With r2SCAN with HSE06 band edges, we obtain for an oxygen vacancy in rhombohedral Sr3Sc4O9 (R3) (site 9b at 0.01 0.57 0.03) (remark: The perfect crystal gains by a distortion that a defect or a carrier set off in another calculation, so it is probably unstable at 0 K, and these numbers are for the undistorted form) a FWHM at room temperature of the luminescence from hole capture by a centre of charge +1 of 0.68 eV.

Calculations on the monoclinic Sr2Hf3O8(100) surface (C2/m) (top layer Sr, then 4 O) with r2SCAN meta-GGA yield a mean in-plane tensile surface stress of -0.7 N/m.

With r2SCAN meta-GGA, we obtain for the ThCr2Si2-type BaRh2As2(101) surface (top layer a half layer of Ba, then Rh) a mean in-plane tensile surface stress of -0.5 N/m.

Calculations on the (111) surface of Ba4FeTaO8 (Cmmm) (ending in O over 2 Ba, from the bulk band edges) with HSE06 hybrid DFT yield an electron affinity χ of 1.12 eV.

With r2SCAN meta-GGA, we obtain for a neutral N vacancy in Fe3PtN (Pm-3m) (N-rich) a formation energy before relaxation of 1.09 eV and a total moment difference (final − initial) of 0.8 Bohr magnetons.

With r2SCAN with HSE06 band edges, we obtain for a native nitrogen interstitial in 4H-aluminium nitride (P63mc) (remark: further charges may be stable) a FWHM at room temperature of the luminescence from hole capture by a centre of charge -1 of 0.71 eV.

Calculations on a lanthanum-on-calcium substitution in antifluorite dicalcium germanide (in the growth that favours it most) with r2SCAN with HSE06 band edges yield a defect formation enthalpy with the Fermi energy at midgap of -0.27 eV.

Calculations on a native arsenic interstitial in stibioclaudetite (SbAsO3) (P21/c) (in the growth that favours it most) with r2SCAN+rVV10 with HSE06 band edges (remark: further charges may be stable) yield a defect formation enthalpy with the Fermi energy at midgap of 3.17 eV.

Calculations on the (10-10) surface of LuCo3B2 (P6/mmm) (ending in LuCo over B) with r2SCAN meta-GGA yield a vacuum work function of 4.23 eV.

With r2SCAN meta-GGA, we obtain for the rhombohedral GeVO2(0001) surface (R-3m) (top layer O, then V) a vacuum work function of 5.99 eV.

Calculations on a random alloy of SrW0.25Cr0.75O4 (I41/a) with r2SCAN meta-GGA yield a ⟨dNN(W–O)⟩ of 1.78 Å and a ⟨dNN(Cr–O)⟩ of 1.64 Å.

Calculations on the (01-111) surface of LiNbO2 (R3m) (ending in O over Li, from the bulk band edges) with r2SCAN meta-GGA yield an ionisation energy of 3.31 eV.

Calculations on a cobalt-on-lithium substitution in monoclinic Li5TaO5 (C2/m) (site 4i at 0.29 0 0.15) with r2SCAN with HSE06 band edges yield a (0/+1) thermodynamic transition level above the valence band edge of 3.83 eV, a (0/+1) thermodynamic transition level below the conduction band edge of 1.54 eV, a (−1/0) thermodynamic transition level above the valence band edge of 4.58 eV, a (−1/0) thermodynamic transition level below the conduction band edge of 0.78 eV, a (−2/−1) thermodynamic transition level above the valence band edge of 4.98 eV and a (−2/−1) thermodynamic transition level below the conduction band edge of 0.39 eV.

Calculations on the tetragonal SrPtGe3(001) surface (I4mm) (top layer Sr, then Ge) with r2SCAN meta-GGA yield a vacuum work function of 2.31 eV.

Calculations on the orthorhombic TiV2C(021) surface (Cmcm) (top layer Ti, then V) with r2SCAN meta-GGA yield an outward shift δz of outer Ti atoms with respect to mid-slab of -0.11 Å.

Calculations on a hafnium-on-magnesium substitution in periclase (magnesia) with HSE06 hybrid DFT yield a FWHM at room temperature of the luminescence from hole capture by a centre of charge +1 of 0.77 eV.

With r2SCAN with HSE06 band edges, we obtain for a fluorine-on-oxygen substitution in monoclinic calcium titanosilicate (C2/c) (site 4e at 0 0.07 0.25) (remark: further charges may be stable; Its formation energy is below zero at every Fermi level, so either the crystal takes up this defect in bulk, or a competing phase that would limit it isn't listed) a number of unpaired electrons per defect of charge +1 of 0.00 and a number of unpaired electrons per defect of charge 0 of 1.

With HSE06 hybrid DFT, we obtain for the orthorhombic In4As3P(100) surface (Pmm2) (top layer In2As2, then In2AsP, from the bulk band edges) an electron affinity χ of 4.64 eV.

Calculations on a complex of a silicon-on-hafnium substitution and a titanium-on-hafnium substitution in monoclinic hafnium dioxide with HSE06 hybrid DFT (remark: some electrons of Si_Hf–Ti_Hf(-3) may be the host's own; Si_Hf–Ti_Hf(-4) may not be converged) yield a (−4/−3) thermodynamic transition level above the valence band edge of 5.57 eV and a (−4/−3) thermodynamic transition level below the conduction band edge of 0.11 eV.

With r2SCAN meta-GGA, we obtain for the rutile iridium dioxide(110) surface (top layer O, then Ir2O2) a mean in-plane tensile surface stress of 1.3 N/m.

With r2SCAN meta-GGA, we obtain for a small hole polaron in wadsleyite (dimagnesium silicate) (Imma) a trapping energy of 1.04 eV, a level position above the VBM of 2.51 eV, a structural distortion energy ΔE_dist of 1.47 eV and an activation energy for hopping of 0.11 eV.

With r2SCAN meta-GGA, we obtain for the orthorhombic strontium hafnium oxide(001) surface (Cmcm) (top layer Sr2O2, then O, from the bulk band edges) an ionisation energy of 4.34 eV.

With HSE06 hybrid DFT, we obtain for the (10-10) surface of CdSe (P63mc) (ending in CdSe over Cd2Se2, from the bulk band edges) an ionisation energy of 6.40 eV. As measured, CdSe (wurtzite, P63mc) has an ionisation energy of 6.62 eV (photothreshold).

With r2SCAN+rVV10, we obtain for InSbS3 (Pnma) an average volume per atom of 23.7 Å^3/atom.